The band of the Si-N stretch of NH2 bonded to Si (one mode per cell) at the reacting site after the step N-H* + SiMe2(NMe2)2 → N-SiMe(NMe2)2* + CH4 on β-Si₃N₄(0001) with 6.0 NH₂/nm² and 6.0 NH/nm² (simulation cell of 1.5 nm²) was studied in rev-vdW-DF2 (remark: the product may have lower forms), where its average length of the stretching bonds equals 1.736 Å. Within rev-vdW-DF2 on r²SCAN+rVV10 geometries, one Co atom on defect-free freestanding single-layer 1T-TiS₂ (remark: not checked against measurements) is found to have a permeation barrier across the sheet, referenced to the lowest-energy site of 1.87 eV. The Clᵢ defect in Cu₂Al₃ (P-3m1, no. 164) (displacing one Cu atom from its lattice site) was studied in RPBE + defect scattering theory (remark: not checked against measurements; less reliable, as a host atom has left its site), where its direction-averaged residual resistivity per atomic percent in the dilute limit equals 27.0 μΩ cm per at.%. A Ga atom (bonded to 4 O at 1.82 to 1.88 Å) (the lower in coupling of 2 such) in amorphous Ga-Zn oxide (Ga:Zn = 2:1) (defect-free, quenched sample 8) was studied in r²SCAN with semicore states (remark: such values missed their lab check; a learned potential made the glass), where its ⁷¹Ga quadrupolar coupling constant C_Q equals -20.9 MHz. Within PBEsol ΔSCF on r²SCAN+rVV10 geometries, a surface Hf atom (bonded to 4 O, and to Cl of the adsorbate; 0.8 Å below the adsorbate-free surface's top heavy atom) beside intact adsorbed AlMe2Cl on bare monoclinic HfO2(001) (coverage 0.95 per nm²) (remark: its lab check passed, but had no case like this; the surface is metastable, as it has a lower form; its calibration, in a metal, may not carry over; a bond of the surface opens; less sure for a transition metal in a compound) is found to have a Hf 4f7/2 core-level binding energy (CLBE, from the surface's pre-adsorption vacuum level, aligned to one measured peak) of 21.79 eV. Within r²SCAN+rVV10, the (0001) surface of α-quartz SiO₂ at 9.7 F nm⁻², after substitution of 1.4 O nm⁻² by 2 F apiece (cell area 1.44 nm²) is found to have a shift of the vacuum level from the unmodified surface, relative to the potential deep in the slab of 0.01 eV. amorphous TaB₂ with one added Y atom (atom relaxed after insertion at the largest voids, unweighted mean over sites) was studied in PBEsol on r²SCAN geometries (remark: not checked against measurements; a learned potential made the glass), where its solution energy with bulk yttrium as the reference state equals 0.59 eV. TaF* dissociation to Ta* + F* on Al-terminated Al₃Ta(110) at a preadsorbed C density of 9.3 nm⁻² (A = 1.4 nm²) was studied in r²SCAN+rVV10//rev-vdW-DF2 (remark: the same calculation in rev-vdW-DF2 missed its lab check on clean surfaces' barriers; the surface itself rearranges; the layer rearranges into a lower form than its reference; an adsorbed state may be short-lived; the layer has a lower arrangement that the search missed; the barrier may be too high, as the path starts above the reactants' lowest state; the saddle has no imaginary mode on a rigid slab; counts from the reactant's rearranged layer; the top may be too high, as its layer is in a higher form than the reactant's; the search may have missed a lower arrangement of the layer; may include a further rebuilding of the surface; the barrier may be too low, as DFT didn't follow the whole path), where its intrinsic activation energy of the surface step, from the adsorbed reactant equals 1.81 eV. Within DFT (r2SCAN), the Ca_Si defect in NiSi (Pnma, no. 62) is found to have a q_Bader(Ca) of 1.22 e, a local magnetic moment on Ca of 0 μB, a V_rel of 12.2 Å3, a closest Ca-Ni contact of 2.50 Å and a closest Ca-Si contact of 2.83 Å. Within ωB97M-V/SMD//B3LYP-D4, aqueous-phase Si–N bond breaking by HF in silicon nitride modeled by the Si(OH)₃-NHSiH₃ cluster (no added explicit waters, c(etchant) = 1 mol dm⁻³, via an associative pathway) (remark: this method missed its lab check; ωB97M-V's Si-N barriers are far below those from measured etch rates) is found to have an in vacuo electronic energy contribution to the free energy of activation at 25 °C of 30.8 kJ/mol, an implicit solvation contribution to the free energy barrier at 25 °C of -27.4 kJ/mol, a zero-point energy contribution to the Gibbs free energy of activation at 25 °C of 15.3 kJ/mol, a ΔH_therm contribution to ΔG‡(25 °C) of -4.3 kJ/mol and an entropy correction (-TΔS) to the Gibbs activation energy at 25 °C of 35.8 kJ/mol. Within r²SCAN+rVV10//rev-vdW-DF2, CpH adsorbed on Al/Cu-terminated η2-CuAl(001) (axes b < c < a) (remark: the same calculation in rev-vdW-DF2 missed its lab check on binding energies) is found to have a harmonic Gibbs free energy of adsorption at 10 Pa and 200 °C of -0.36 eV, a harmonic Gibbs free energy of adsorption at 10 Pa and 300 °C of -0.08 eV and a harmonic Gibbs free energy of adsorption at 10 Pa and 400 °C of 0.20 eV. The N_C–C_Si center in 4H-SiC (charge-state-specific ground-state geometry) was studied in DFT (r2SCAN) (remark: not checked against measurements), where its minimum principal component of the elastic dipole tensor for q = 0 (positive = expansive) equals -19.0 eV, its intermediate eigenvalue of the elastic dipole tensor in charge state 0 (positive for lattice expansion) equals -17.0 eV and its elastic dipole tensor, max. principal value (q = 0, > 0 for expansion) equals 4.7 eV. Within ωB97M-V//ωB97X-D3(BJ), the gas-phase dissociation SbMe2(OSiMe3)⁻ → SbMe(OSiMe3)⁻ + CH3 (remark: not checked against measurements; the ion is at best metastable) is found to have a dissociation energy D_0 of 1.37 eV. a short-circuited Mo(110)/Hf₀.₅Zr₀.₅O₂(001)/Mo(110) capacitor with a polar Pca2_1 film (8 cation planes thick, ordered alloy, bcc Mo strained to fit the film, single domain, polarization counted from cubic fluorite, with Ge in place of all the outermost cations at its top interface, polarized away from the top interface) was studied in HSE06 band edges on the r²SCAN+rVV10 line-up (remark: this method missed its lab check; an interface reacted; the film became distorted at an interface), where its φBn at the interface where P points from the electrode into the film equals 3.14 eV, its EC − EF at the interface that the polarisation points towards equals 1.89 eV, its Φp (P pointing away from the interface) equals 2.65 eV and its hole barrier height for polarization directed toward the interface equals 3.90 eV. Within r²SCAN+rVV10//rev-vdW-DF2, the Langmuir–Hinshelwood step RuF₅* + B* → RuF₄* + BF* on the (0001) surface of Ru precovered with 23.6 B per nm² (A = 1.02 nm²) (remark: the same calculation in rev-vdW-DF2 missed its lab check on clean surfaces' barriers; the layer has a lower arrangement that the search missed; the surface itself rearranges; the search may have missed a lower arrangement of the layer; only an estimate, as no saddle converged; the top lies below the separated reactants or products) is found to have a ΔETS relative to the clean surface (gas-phase reference for both) of -1.01 eV. Within HSE06 on r²SCAN geometries, an In atom (bonded to 6 O; 3.42 Å from the defect) at interstitial H (charge +1; as a hydroxyl; nearest metals Zn at 2.3 Å, In at 2.5 Å, In at 2.6 Å, In at 2.8 Å and In at 2.9 Å) in indium zinc oxide (amorphous, 1 In per 2 Zn) (remark: such values missed their lab check, which had only other elements; a learned potential made the glass) is found to have a C_Q(¹¹⁵In) of -149 MHz. Within DFT (r2SCAN), Ni_Al–V_Al defect complex in Al₃Ni (Pnma, no. 62) (remark: not checked against measurements; its lowest form is Ni vacancy plus 2 × Ni on Al's site; a lower path may exist; the path runs obliquely to this direction; an unusually small prefactor, for which the harmonic approximation is untested) is found to have a ν0 (Vineyard), b-axis hop of 0.065 THz. the reaction MoO2(acac)2* → MoO2(acac)* + acac* on Mo(110) precovered with 4.6 H per nm² (1.75 nm² cell, acac: acetylacetonate) was studied in harmonic transition-state theory on r²SCAN+rVV10//rev-vdW-DF2 (remark: the same calculation in rev-vdW-DF2 missed its lab check on clean surfaces' barriers; an adsorbed state may be short-lived; the barrier may be too high, as the path starts above the reactants' lowest state; only an estimate, as no saddle converged; may be too fast, as any rise to the separated fragments isn't counted; further bonds break past the saddle), where its log10 of the forward rate coefficient in s⁻¹ at 200 °C equals 1.3, its log10 of the forward rate coefficient in s⁻¹ at 300 °C equals 3.4 and its log10 of the forward rate coefficient in s⁻¹ at 400 °C equals 4.8. The W_Hf–N_O center in HfZrO₄ (Pc, no. 7) (chemically ordered alloy, most stable configuration at every charge state) was studied in hybrid DFT (HSE06) (remark: the supercell may bias an open shell's anisotropy; not checked against measurements), where its minimum principal component of the elastic dipole tensor, charge state -1, Fermi level at the valence band maximum (positive for expansion) equals -3.4 eV, its middle eigenvalue of the elastic dipole tensor, charge state -1, EF at the valence band maximum (positive for lattice expansion) equals 1.4 eV and its largest principal value of the elastic dipole tensor in charge state -1 with the Fermi level at the VBM (positive for lattice expansion) equals 2.3 eV. the homogeneous gas-phase silylation step BBr₃ + SiH₄ → BBr₂SiH₃ + HBr was studied in ωB97M-V//ωB97X-D3(BJ) (remark: not checked against measurements), where its reaction Gibbs free energy (T = 300 °C, p = 1 bar) equals 65.8 kJ/mol and its reaction Gibbs free energy (T = 400 °C, p = 1 bar) equals 63.5 kJ/mol. Within DFT-PBEsol, niobium interfacial diffusion at the coincidence-lattice interface of Ru(0001) against Ti-terminated TiN(111) (16:13 lattice match, 13.9° rotation, strains of 0.3% and 0.3% in TiN) (remark: the same calculation in r2SCAN missed its lab check; an idealized interface) is found to have a total activation energy for diffusion along [2-1-10] of 4.50 eV, a total activation energy for diffusion along [01-10] of 4.50 eV, a minimum activation energy over directions, referenced to bulk diffusion of -0.83 eV and an activation energy of the triple product sδD_gb minus that of bulk diffusion (easiest direction) of -1.03 eV. The Ag_Zn defect in ZnSe (μ_tot(q = 0) = 1 μB, μ_tot(q = -1) = 0 μB) was studied in HISS (remark: such barriers missed their lab check, and real ones can be far lower), where its ΔEb for h⁺ capture (Marcus), initial charge state -1 equals 0.08 eV. Within optB88-vdW//rev-vdW-DF2, the surface reaction MoOCl₄_ads → MoCl₄_ads + O_ads on tetragonal MoSi₂(110) terminated by both Mo and Si atoms (remark: the same calculation in rev-vdW-DF2 missed its lab check; it probably has a faster way to split) is found to have an intrinsic activation energy of the surface step, from the adsorbed reactant of 0.70 eV and a TS energy vs. gas-phase reactant of -4.23 eV. The recoil ejection of Br from the surface of initially clean Al(111) surface with Br at a coverage of 3.6 × 10¹⁴ cm⁻² (PKA: outermost Br with 1 Br–Al bond to the surface, direction: outward normal, cell: 0.83 nm², temperature: 0 K) was studied in DFT (r2SCAN), where its Br–Al bond length to the surface before the recoil equals 2.35 Å, its q_Bader of the kicked Br (before the kick) equals -0.77 e and its mean Bader charge on the bonded Al neighbors before the kick equals 0.79 e.